Calculated properties

The (F_{O} + Mg_{Hf}) complex in HfZrO4 (space group Pc, monoclinic) (polar orthorhombic phase, alternating Hf/Zr (001) layers, charge state 0, S = 1/2, O site coordinated by 1 Hf and 2 Zr (average distance 2.11 Å), approximately C1 symmetry) was studied in HSE (remark: this charge is never the stable one), where its spin population summed over all F atoms equals 0.00 electrons, its spin population summed over all Hf atoms equals -0.01 electrons, its spin population summed over all Mg atoms equals -0.01 electrons, its spin population summed over all O atoms equals 1.03 electrons and its spin population summed over all Zr atoms equals -0.02 electrons.